At the PBEsol ΔSCF on r2SCAN+rVV10 geometries level, a surface Ir atom (bonded to H and 9 Ir, and to Si of the adsorbate; 1.1 Å below the adsorbate-free surface's top heavy atom) beside reacted SiH3(NMe2) (split into C2H7NSi (on Ir and O), H (on Ir) and OH (with O from the slab, with no bond to the surface)) on (2×2) phase of fcc-site O on Ir(111) at 1/4 ML coverage (surface coverage 0.98 nm⁻²) (remark: its lab check passed, but had no case like this; other products may be lower) shows a BE(Ir 4f7/2) relative to the Fermi edge with single-line experimental calibration of 60.40 eV and an Ir 4f7/2 core-level shift with respect to the substrate line of -0.41 eV.